Simulation summary

| Formula | Symmetry | Case | Method | Remark | Result |
|---|---|---|---|---|---|
| Nb4Mo3Ni2 | P-3m1 | -1.5% uniaxial strain along [1-100] | DFT (PBEsol) | - | volume 15.3 Å³ per atom |
| TaMoCr2C2 | Pm | - | rMS-RPBEl | - | volume 11.5 Å³ per atom |
| Mn₅WHf₄ | P4/mmm, no. 123 | - | PET-OMat-S (machine-learned potential) | - | volume 15.3 Å³ per atom |
| NiCo2Pd | P3m1 | - | PET-OMat-S (machine-learned potential) | - | softest optical mode frequency at q = 0 (negative if unstable) 82.86 cm⁻¹ |
| Pt₃GeS₄ | Pmm2, no. 25 | - | N12 | - | volume 18.8 Å³ per atom |
| RuIrMnTi | F4̄3m, no. 216 | - | DFT (PBEsol) | - | density of electronic states g(E) within roughly 0.4 eV on either side of the Fermi level 0.688 states/eV per atom; spin polarisation of the electronic states near the Fermi level 69.70 %; maximum local spin moment 3.353 μB |
| TlSb2Se | P-1 | - | r2SCAN meta-GGA | - | volume 34.2 Å³ per atom |
| U2Cu4As5 | I4/mmm | - | r2SCAN meta-GGA | - | E_f -0.51 eV atom⁻¹ |
| sulfur | P2₁/c, no. 14 | -2.4% isotropic strain within the (100) plane | HSE06+D3(BJ) | - | calculated Eg (direct) 3.341 eV |
| dinickel boride | I4/mcm, no. 140 | sheared by +4.5% between the [001] and [100] axes | PET-OMAD-S (machine-learned potential) | - | strain energy 4.848 meV/atom; shear component of the stress tensor 4.073 GPa |
| CaAsF | Cmcm | - | HSE06 hybrid DFT | doubtful: it includes the strain energy of another functional's geometry | E_f -2.34 eV atom⁻¹ |
| Mg7CuO8 | P4/mmm | - | HSE06 hybrid DFT | doubtful | calculated band gap 1.00 eV |
| ordered InP₀.₈As₀.₂ | R3̄m, no. 166 | - | r2SCAN meta-GGA | - | volume 21.2 Å³ per atom |
| In₃AgNiRh | Amm2, no. 38 | -1% isotropic strain within the (001) plane | r2SCAN meta-GGA | - | unit cell dimension a 3.164 Å; lattice parameter b 4.565 Å; length of lattice vector c 14.06 Å; mass density 10.04 g cm⁻³; average nearest-neighbor distance 2.735 Å; minimum first-shell coordination distance d_min of Ni 2.666 Å |
| C₅H₆N₂O₅ | P1̄, no. 2 | - | MS1 | doubtful | me* 6.54 m_e |
| CsUCuSe3 | Cmcm | +1.5% biaxial strain in the (100) plane | HSE06 hybrid DFT | - | total magnetic moment per atom 0.33 μ_B/atom |
| AlRhCo₂ | P4/mmm, no. 123 | - | MACE-MPA-0 (machine-learned potential) | - | E_f -0.29 eV atom⁻¹ |
| ordered Cd₀.₂₅Mg₀.₇₅S₀.₆₂₅Te₀.₃₇₅ | P3m1, no. 156 | +1% isotropic strain within the (0001) plane | r2SCAN meta-GGA | - | calculated band gap 1.04 eV |
| C8H26Al2N4 | P-1 | at 6 GPa | r²SCAN+D3(BJ) | - | volume 6.4 Å³ per atom |
| In₂Co₃B₂ | Cmmm, no. 65 | - | HSE06 hybrid DFT | - | density of electronic states g(E) within roughly 0.2 eV on either side of the Fermi level 0.121 states/eV per atom; spin polarisation of the electronic states near the Fermi level 17.18 %; maximum local spin moment 1.414 μB |
| ZnCsAs₃O₆ | R3, no. 146 | - | MACE-MPA-0 (machine-learned potential) | - | E_f -1.45 eV atom⁻¹ |
| ZrSn₂Ge₃Se₁₂ | P1, no. 1 | - | MACE-MPA-0 (machine-learned potential) | - | bulk modulus B0 12 GPa |
| AlFe₆Si | P4/mmm, no. 123 | - | DFT (PBEsol) | - | density of electronic states g(E) within roughly 0.2 eV on either side of the Fermi level 0.632 states/eV per atom; spin polarisation of the electronic states near the Fermi level -40.69 %; Voigt–Reuss–Hill shear modulus 74.46 GPa; VRH Young's modulus 198.4 GPa; elastic stiffness c11 233.8 GPa; elastic stiffness c12 180.2 GPa |
| Hf2Pt2Co2ZnGa | P-4m2 | +2.25% uniaxial strain along [110] | DFT (PBEsol) | - | volume 14.7 Å³ per atom |